Compound & Symmetry & Case & Method & Remark & Surface energy per unit area [J/m²] \\
\hline
ScBN2 & P3m1 & (11-20) surface, 4.6 Å film & vdW-DF-cx & doubtful: it includes the strain energy of another functional's geometry & 0.21 \\
Co$_{2}$PdTi$_{2}$ & P4/mbm & (100) surface, 6.7 Å thick film & r2SCAN+rVV10 & - & 2.57 \\
Ni$_{2}$SnTi & Fm$\bar{3}$m & (110) surface, 4.3 Å thick film & r²SCAN & - & 1.52 \\
CaMgGa3 & I-4m2 & (100) surface, 8.5 Å film & LDA & doubtful: it includes the strain energy of another functional's geometry & 1.00 \\
Fe$_{6}$Ge$_{6}$Mn & P6/mmm & (10$\bar{1}$1) surface, 7.5 Å thick film & MACE-MPA-0 (machine-learned potential) & - & 1.27 \\
Mg5NiZn4 & P4/mmm & (110) surface, 4.5 Å film & PET-OMat-S (machine-learned potential) & doubtful: the cells may differ in a second way, such as a distortion that only some of them made, so their differences needn't come from the stated change & 0.71 \\
In$_{3}$PdSc$_{4}$ & P4/mmm & (110) surface, 9.3 Å thick film & PBEsol & - & 1.19 \\
Pb5Se2Te3 & Immm & (100) surface, 6.7 Å film & r2SCAN+rVV10 & doubtful: the cells may differ in a second way, such as a distortion that only some of them made, so their differences needn't come from the stated change & 0.57 \\
Au$_{3}$V & P4/nmm & (110) surface, 11.0 Å thick film & PET-OMat-S (machine-learned potential) & - & 1.06 \\
AuPt$_{3}$Zn$_{4}$ & P4/mmm & (110) surface, 8.1 Å thick film & PBEsol & - & 1.68 \\
Al$_{2}$Fe$_{3}$ & Fdd2 & (100) surface, 6.4 Å thick film & HISS & doubtful: it includes the strain energy of another functional's geometry & 1.69 \\
CaMg$_{5}$Pt$_{6}$ & Cmmm & (010) surface, 12.7 Å thick film & HSE06 & doubtful: it includes the strain energy of another functional's geometry & 1.52 \\
TaWMo2 & Imm2 & (010) surface, 4.5 Å film & SevenNet-l3i5 (machine-learned potential) & - & 2.55 \\
Hf$_{2}$Ni$_{2}$Sn & P4$_{2}$/mnm & (100) surface, 7.0 Å thick film & SevenNet-l3i5 (machine-learned potential) & - & 1.34 \\
InAl2NAs2 & Cm & (010) surface, 3.7 Å film & r²SCAN & - & 0.51 \\
BaLaNO & Pca2$_{1}$ & (010) surface, 8.6 Å thick film & vdW-DF-cx & doubtful: it includes the strain energy of another functional's geometry & 0.68 \\